Computed values

Crystal	Symmetry	System	Theory	Result
tetragonal Ag2BaNa2Se3	P-4m2	element: Ba	PBEsol, harmonic	lowest optical phonon at Γ (negative if imaginary) by PBEsol 37 cm⁻¹; highest phonon at Γ without the LO shift by PBEsol 243 cm⁻¹; lowest phonon among the waves that double the cell (negative if imaginary) by PBEsol 9 cm⁻¹; most imaginary phonon (negative, or 0 if there is none) by PBEsol 0 cm⁻¹; top of the phonon spectrum by PBEsol 251 cm⁻¹; mean phonon frequency by PBEsol 118 cm⁻¹
tetragonal Ni2CaAs2	I4/mmm	-	r2SCAN	resistivity at 300 K 25.4 μΩ cm